Calculated properties

gas-phase reaction GaH3(NMe3) → GaH3 + NMe3 / ωB97M(2)//PBE0-D3(BJ) (remark: this method missed its lab check) / bond dissociation enthalpy, ΔH_298 110.3 kJ mol⁻¹
dissociation of adsorbed N$_{2}$H$_{4}$ into 2 adsorbed NH$_{2}$ on Rh(111) with 4.0 preadsorbed NH per nm², supercell area of 1.01 nm² / harmonic transition-state theory on RPBE//rev-vdW-DF2 (remark: any barrier to entering the layer is left out) / log10(reaction probability per collision from the gas) at 300 °C, site blocking by the layer ignored -6.1
pristine ruthenium (0001) substrate, Si atom (in C3H7Cl2Si; bonded to C and 2 Cl, and to Ru of the surface) of reacted Si(nPr)Cl3 (split into C3H7Cl2Si (on Ru) and Cl (on Ru)), surface concentration Γ = 0.99 nm⁻² / r²SCAN on r²SCAN+rVV10 geometries (remark: other products may be lower) / Bader charge on Si in the ground state 1.99 e / Bader atomic charge q(Si) in the core-hole final state, hole charge counted 1.07 e / ΔN$_{Bader}$ of the adsorbate (core-hole state minus ground state, overestimates charge transfer) 1.14
P substituting for Mo at the coincidence interface of tetragonal MoSi2(110) with Ti-terminated TiN(111), one solute atom per 0.71 nm², matched at 4:9 surface cells, rotated by 0.1°, TiN strained by 0.9% and 0.6% / RPBE (remark: not checked against measurements; an idealized interface, with no sites tried inside the TiN) / minimum segregation energy over all sites, relative to a substitutional site in bulk MoSi$_{2}$ (negative if bound) -3.47 eV
surface decomposition of SiCl$_{3}$* to SiCl$_{2}$* + Cl* on the Si termination of Mo$_{3}$Si(110) / RPBE//rev-vdW-DF2 / E$_{a}$ from the adsorbed reactant 0.45 eV
NH$_{3}$ adsorbed on the (010) surface of NiSi with mixed Ni/Si termination (lattice parameters b < a < c) / detailed balance with unit sticking on RPBE//rev-vdW-DF2 (remark: the same calculation in rev-vdW-DF2 missed its lab check on binding energies) / desorption rate constant at 200 °C, log10(k/s⁻¹) 10.6 / desorption rate constant at 300 °C, log10(k/s⁻¹) 11.4 / desorption rate constant at 400 °C, log10(k/s⁻¹) 12.1
reaction Cu(hfac)(cod)* → Cu(cod)* + hfac* on Cu(111), cod: 1,5-cyclooctadiene, hfac: hexafluoroacetylacetonate / harmonic transition-state theory on rev-vdW-DF2 (remark: this method missed its lab check on barriers; no saddle was found on the path) / log₁₀ of the forward rate constant k$_{f}$ (s⁻¹) at 200 °C 12.7 / log₁₀ of the forward rate constant k$_{f}$ (s⁻¹) at 300 °C 12.9 / log₁₀ of the forward rate constant k$_{f}$ (s⁻¹) at 400 °C 13.0 / log10 of the reactive uptake coefficient per gas-surface collision at T = 300 °C 0.0
gaseous BHEt, name: ethylhydridoboron / binary-encounter-Bethe (BEB) theory on Hartree-Fock orbitals with an ωB97M-V threshold (remark: not checked against measurements) / σ$_{ion}$ (total, electron impact, 8 eV) 0.0369 Å² / σ$_{ion}$ (total, electron impact, 10 eV) 0.340 Å² / σ$_{ion}$ (total, electron impact, 12 eV) 0.610 Å² / σ$_{ion}$ (total, electron impact, 15 eV) 1.28 Å² / σ$_{ion}$ (total, electron impact, 20 eV) 3.06 Å² / σ$_{ion}$ (total, electron impact, 30 eV) 5.70 Å²
aqueous-phase reaction of HF, aided by H$_{3}$O⁺, with the silicon nitride model compound SiF$_{3}$-NHSiH$_{3}$ to break the Si–N bond, 3 extra explicit H2O, [preassociated etchant] = 1 M, associative mechanism / DLPNO-CCSD(T)/CBS//B3LYP-D4 plus ωB97M-V/SMD solvation (remark: this method missed its lab check; the vibrations don't confirm a saddle) / ΔG$_{TS1}$ referenced to the separate reactants (Si–F bond making and H transfer, T = 25 °C) 39.2 kJ mol⁻¹
amorphous multicomponent oxide with In, Ga and Zn cations in a mole ratio of 4:2:3, O atom (neighbours In at 2.01 Å (which has 5 O), In at 2.12 Å (6 O), In at 2.20 Å (5 O); 2.64 Å from the defect) at an O vacancy holding one H (charge -1; as H on metal; the missing O was bonded to 2 In and 1 Ga; nearest metals In at 1.9 Å, In at 2.1 Å, Ga at 2.9 Å, In at 3.1 Å and Ga at 3.2 Å) / r²SCAN ΔSCF (remark: not checked against measurements; a learned potential made the glass; it may ionize in a larger cell; metals trap two of the electrons, and in HSE06 such forms are almost never as stable as charge +1; includes a lasting rearrangement of the glass; without the cell's charged background, about 0.2 eV higher per unit of positive charge) / core-electron binding energy shift ΔCEBE of O 1s from the O mean in the defect-free film -0.63 eV
amorphous multicomponent oxide with In, Ga and Zn cations in a mole ratio of 3:1:1, In atom (neighbours O at 2.07, 2.07, 2.11, 2.16 and 2.23 Å; nearest metal In at 3.21 Å; 4.39 Å from the defect) at an O vacancy holding one H (charge 0; as H on metal; the missing O was bonded to 3 In and 1 Ga; nearest metals Ga at 1.6 Å, In at 2.3 Å, In at 2.5 Å, In at 3.6 Å and Ga at 3.8 Å) / HSE06 on r²SCAN geometries (remark: a learned potential made the glass; it may ionize in a larger cell; this form is never the stable one in HSE06) / integrated s spin density within the atom's PAW sphere 0.005 electrons / p-electron spin moment of the atom within its PAW sphere 0.001 electrons / d contribution to the atomic spin moment inside the PAW sphere 0.001 electrons
additional Zn atom in organosilicate glass (SiCOH) with a 25% fraction of CH$_{2}$ bridging groups, charge state 0, ground-state site in each structural model, averaged over models / r²SCAN+rVV10 on r²SCAN geometries (remark: not checked against measurements; the glass is a bond-switching model) / E$_{sol}$ (ref. bulk Zn) 1.21 eV / solution energy relative to a free zinc atom -0.48 eV